First-principles data

According to r2SCAN meta-GGA, P-site Sb (SbP) (site 2 of 3) in Ga7NP3As3 (space group Cm) (on 1 of 9 sublattice sites) has a substitution energy of 1.11 eV.